Calculated properties

rev-vdW-DF2 run on SiH4* + Cl* -> SiH3* + HCl* step on the Si-terminated Mo3Si(110) slab finished: length of the breaking Si-H bond in the transition state = 2.09 Å, d_TS(H-Cl), forming bond = 1.51 Å, TS imaginary mode frequency with a frozen slab (absolute value) = 501 cm⁻¹, net charge on the adsorbate at the saddle point (Bader partitioning) = -0.44 e, ZPE(TS) − ZPE(reactant state) = -0.12 eV
rev-vdW-DF2 run on SiH2N(C(CH3)(NCH3))(CH3)* → SiHN(C(CH3)(NCH3))(CH3)* + H* on the Co(0001) surface finished: length of the breaking Si-H bond in the transition state = 2.05 Å, TS imaginary mode frequency with a frozen slab (absolute value) = 513 cm⁻¹, net charge on the adsorbate at the saddle point (Bader partitioning) = -0.38 e, ZPE(TS) − ZPE(reactant state) = -0.11 eV
rev-vdW-DF2 run on hydrogen transfer from adsorbed SiHBr3 to the Si-terminated (10-11) surface of hexagonal MoSi2 to form adsorbed SiBr3 (remark: DFT didn't follow the whole path) finished: length of the breaking Si-H bond in the transition state = 1.56 Å, TS imaginary mode frequency with a frozen slab (absolute value) = 128 cm⁻¹, net charge on the adsorbate at the saddle point (Bader partitioning) = -0.13 e, ZPE(TS) − ZPE(reactant state) = -0.06 eV
rev-vdW-DF2 run on *SiH3CH3 → *SiH2CH3 + *H on NbSi2(10-12) (Si-terminated) finished: length of the breaking Si-H bond in the transition state = 1.96 Å, TS imaginary mode frequency with a frozen slab (absolute value) = 470 cm⁻¹, net charge on the adsorbate at the saddle point (Bader partitioning) = -0.53 e, ZPE(TS) − ZPE(reactant state) = -0.06 eV
rev-vdW-DF2 run on *SiHI → *SiI + *H on NiSi2(111) (Si-terminated) finished: length of the breaking Si-H bond in the transition state = 1.90 Å, TS imaginary mode frequency with a frozen slab (absolute value) = 689 cm⁻¹, net charge on the adsorbate at the saddle point (Bader partitioning) = -0.22 e, ZPE(TS) − ZPE(reactant state) = -0.09 eV
rev-vdW-DF2 run on reaction SiH3N(CH3)2* → SiH2N(CH3)2* + H* on Ni-terminated δ-Ni2Si(100) (axes b < a < c) precovered with 1.3 iPr-amd per nm², 1.57 nm² cell, iPr-amd: N,N'-diisopropylacetamidinate (remark: the layer rearranges into a higher form than its reference, and a lower one may exist) finished: length of the breaking Si-H bond in the transition state = 2.19 Å, TS imaginary mode frequency with a frozen slab (absolute value) = 393 cm⁻¹, net charge on the adsorbate at the saddle point (Bader partitioning) = -0.03 e, ZPE(TS) − ZPE(reactant state) = -0.03 eV
rev-vdW-DF2 run on SiH3OC(CH3)(CHC(CH3)(O))* → SiH2OC(CH3)(CHC(CH3)(O))* + H* on Co/Si-terminated CoSi2(110) (remark: it probably has a faster way to split) finished: length of the breaking Si-H bond in the transition state = 1.62 Å, TS imaginary mode frequency with a frozen slab (absolute value) = 332 cm⁻¹, net charge on the adsorbate at the saddle point (Bader partitioning) = -1.56 e, ZPE(TS) − ZPE(reactant state) = -0.08 eV
rev-vdW-DF2 run on the reaction Si3H8* + Cl* → SiH3SiH2SiH2* + HCl* on Ni/Si-terminated NiSi(010) (axes b < a < c) finished: length of the breaking Si-H bond in the transition state = 1.74 Å, d_TS(H-Cl), forming bond = 1.74 Å, TS imaginary mode frequency with a frozen slab (absolute value) = 731 cm⁻¹, net charge on the adsorbate at the saddle point (Bader partitioning) = -0.21 e, ZPE(TS) − ZPE(reactant state) = -0.11 eV
rev-vdW-DF2 run on the reaction SiHOC(CH3)(CHC(CH3)(O))* → SiOC(CH3)(CHC(CH3)(O))* + H* on Ir(211) finished: length of the breaking Si-H bond in the transition state = 1.67 Å, TS imaginary mode frequency with a frozen slab (absolute value) = 455 cm⁻¹, net charge on the adsorbate at the saddle point (Bader partitioning) = 0.48 e, ZPE(TS) − ZPE(reactant state) = -0.13 eV
rev-vdW-DF2 run on the reaction SiH3CH3* → SiH2CH3* + H* on Co/Si-terminated CoSi(100) (remark: it probably has a faster way to split) finished: length of the breaking Si-H bond in the transition state = 2.55 Å, TS imaginary mode frequency with a frozen slab (absolute value) = 350 cm⁻¹, net charge on the adsorbate at the saddle point (Bader partitioning) = -0.23 e, ZPE(TS) − ZPE(reactant state) = -0.07 eV
rev-vdW-DF2 run on the reaction SiHF2* → SiF2* + H* on Si/Ti-terminated C54-TiSi2(131) (axes a < b < c) finished: length of the breaking Si-H bond in the transition state = 3.18 Å, TS imaginary mode frequency with a frozen slab (absolute value) = 339 cm⁻¹, net charge on the adsorbate at the saddle point (Bader partitioning) = -1.07 e, ZPE(TS) − ZPE(reactant state) = -0.08 eV
rev-vdW-DF2 run on scission of chemisorbed SiH2F2 into adsorbed SiHF2 and adsorbed H on CsCl-type RuSi(110) with Ru/Si termination (remark: it probably has a faster way to split) finished: length of the breaking Si-H bond in the transition state = 3.27 Å, TS imaginary mode frequency with a frozen slab (absolute value) = 470 cm⁻¹, net charge on the adsorbate at the saddle point (Bader partitioning) = -0.06 e, ZPE(TS) − ZPE(reactant state) = -0.08 eV
rev-vdW-DF2 run on formation of cyclo[CH(SiH)CHCHCHCH]* and H* from cyclo[CH(SiH2)CHCHCHCH]* on the Si termination of MnP-type RhSi(011) (lattice constants b < a < c) finished: length of the breaking Si-H bond in the transition state = 2.76 Å, TS imaginary mode frequency with a frozen slab (absolute value) = 353 cm⁻¹, net charge on the adsorbate at the saddle point (Bader partitioning) = -0.80 e, ZPE(TS) − ZPE(reactant state) = -0.08 eV
rev-vdW-DF2 run on SiH4* → SiH3* + H* on Mo(110) precovered with 7.1 F/nm², A = 1.12 nm² (remark: the layer rearranges into a higher form than its reference, and a lower one may exist) finished: length of the breaking Si-H bond in the transition state = 1.91 Å, TS imaginary mode frequency with a frozen slab (absolute value) = 297 cm⁻¹, net charge on the adsorbate at the saddle point (Bader partitioning) = -0.64 e, ZPE(TS) − ZPE(reactant state) = -0.03 eV
rev-vdW-DF2 run on the reaction SiH3OH* → SiH2OH* + H* on Si-terminated tetragonal WSi2(112) finished: length of the breaking Si-H bond in the transition state = 1.56 Å, TS imaginary mode frequency with a frozen slab (absolute value) = 230 cm⁻¹, net charge on the adsorbate at the saddle point (Bader partitioning) = -0.32 e, ZPE(TS) − ZPE(reactant state) = -0.05 eV
rev-vdW-DF2 run on the reaction SiHF* → SiF* + H* on Si-terminated PtSi(011) (axes b < a < c) (remark: the barrier may be too low, as DFT didn't follow the whole path) finished: length of the breaking Si-H bond in the transition state = 2.25 Å, TS imaginary mode frequency with a frozen slab (absolute value) = 187 cm⁻¹, net charge on the adsorbate at the saddle point (Bader partitioning) = 0.17 e, ZPE(TS) − ZPE(reactant state) = -0.06 eV
rev-vdW-DF2 run on SiHCH3* dissociation to SiCH3* + H* over Si-terminated TiSi(210) (lattice constants b < c < a) finished: length of the breaking Si-H bond in the transition state = 2.11 Å, TS imaginary mode frequency with a frozen slab (absolute value) = 448 cm⁻¹, net charge on the adsorbate at the saddle point (Bader partitioning) = -0.62 e, ZPE(TS) − ZPE(reactant state) = -0.10 eV
rev-vdW-DF2 run on the reaction SiH3OC(CH3)(CHC(CH3)(O))* → SiH2OC(CH3)(CHC(CH3)(O))* + H* on Cu(111) (remark: it probably has a faster way to split) finished: length of the breaking Si-H bond in the transition state = 1.79 Å, TS imaginary mode frequency with a frozen slab (absolute value) = 63 cm⁻¹, net charge on the adsorbate at the saddle point (Bader partitioning) = -0.23 e, ZPE(TS) − ZPE(reactant state) = -0.05 eV
rev-vdW-DF2 run on *SiH2Br → *SiHBr + *H on TaSi2(10-12) (Si-terminated) (remark: further bonds break past the saddle) finished: length of the breaking Si-H bond in the transition state = 2.04 Å, TS imaginary mode frequency with a frozen slab (absolute value) = 397 cm⁻¹, net charge on the adsorbate at the saddle point (Bader partitioning) = -0.76 e
rev-vdW-DF2 run on decomposition of adsorbed cyclo[CH(SiH)CHCHCHCH] into the adsorbates cyclo[CH(Si)CHCHCHCH] and H on ScSi(010) terminated by Sc and Si (unit cell with c < a < b) finished: length of the breaking Si-H bond in the transition state = 2.66 Å, TS imaginary mode frequency with a frozen slab (absolute value) = 397 cm⁻¹, net charge on the adsorbate at the saddle point (Bader partitioning) = -1.30 e, ZPE(TS) − ZPE(reactant state) = -0.09 eV
rev-vdW-DF2 run on H–Si bond scission of SiH* to H* + Si* over Ru(10-15) finished: length of the breaking Si-H bond in the transition state = 2.08 Å, TS imaginary mode frequency with a frozen slab (absolute value) = 410 cm⁻¹, net charge on the adsorbate at the saddle point (Bader partitioning) = 0.21 e
rev-vdW-DF2 run on dissociation of SiH3OC(CH3)(CHC(CH3)(O))* into SiH2OC(CH3)(CHC(CH3)(O))* and H* on Si-terminated IrSi(011) (lattice parameters b < a < c) (remark: the saddle has no imaginary mode on a rigid slab; it probably has a faster way to split; the saddle is mainly another motion than the bond's breaking) finished: length of the breaking Si-H bond in the transition state = 1.55 Å, net charge on the adsorbate at the saddle point (Bader partitioning) = -0.85 e, ZPE(TS) − ZPE(reactant state) = 0.00 eV
rev-vdW-DF2 run on SiHF(ads) → SiF(ads) + H(ads) on the W(110) surface finished: length of the breaking Si-H bond in the transition state = 1.99 Å, TS imaginary mode frequency with a frozen slab (absolute value) = 477 cm⁻¹, net charge on the adsorbate at the saddle point (Bader partitioning) = -0.50 e, ZPE(TS) − ZPE(reactant state) = -0.05 eV
rev-vdW-DF2 run on SiH2* dissociation to SiH* + H* over Si-terminated HfSi(210) (lattice constants b < c < a) finished: length of the breaking Si-H bond in the transition state = 2.15 Å, TS imaginary mode frequency with a frozen slab (absolute value) = 739 cm⁻¹, net charge on the adsorbate at the saddle point (Bader partitioning) = -0.72 e, ZPE(TS) − ZPE(reactant state) = -0.09 eV